1. Au₂Ge₄Pd₂Sr₃ [Immm, orthorhombic]: r²SCAN nearest neighbours (Ge–Ge) 2.45 Å, nearest neighbours (Pd–Ge) 2.46 Å, nearest neighbours (Au–Ge) 2.63 Å, nearest neighbours (Sr–Pd) 3.28 Å, nearest neighbours (Sr–Ge) 3.32 Å
2. CsPo₅Rb [Cm, monoclinic]: r2SCAN+rVV10 quadrupole coupling size (Rb) 4.92 MHz, highest NQR line (Rb) 2.49 MHz
3. C₂₆H₂₆Cd₂N₄O₁₀ [P-1, triclinic]: HSE calculated band gap 4.35 eV
4. Mn₉Mo₂Sc [C2, monoclinic]: r²SCAN net magnetic moment 0.00 μB per atom
5. Sc3Hf2N4 [C2/m]: r²SCAN mean Bader charge (Sc) 1.72 e, mean Bader charge (Hf) 1.36 e, mean Bader charge (N) -1.97 e
6. Eu₂InPt₂ [C2/c, monoclinic]: r²SCAN site moments (Eu) 6.79 μB, site moments (Pt) -0.05 μB
7. CsGaThS4 [P21/m]: r2SCAN+rVV10 formation energy -1.69 eV per atom
8. Au₃Mg₂Sc₂Zn [P-4m2, tetragonal]: r²SCAN formation energy -0.67 eV per atom
9. Hf2Ti4In2C [Immm]: r²SCAN states at the Fermi level per eV per atom of its element (Hf 5d) 0.51, states at the Fermi level per eV per atom of its element (Ti 3d) 0.90, states at the Fermi level per eV per atom of its element (In 5s) 0.015, states at the Fermi level per eV per atom of its element (In 5p) 0.15, states at the Fermi level per eV per atom of its element (C 2p) 0.12
10. Gd2Ge2O7 [P1]: r²SCAN volume 13.1 Å³ per atom
11. BiO₄Pd₂ [P-1, triclinic]: r²SCAN states at the Fermi level 0.26 per eV per atom
12. ScGeF7 [P21/m]: r²SCAN hole mass (along b) 2.7 m_e, hole mass (at 4° from the normal to the bc plane) 8.9 m_e, hole mass (at 4° from c) 23 m_e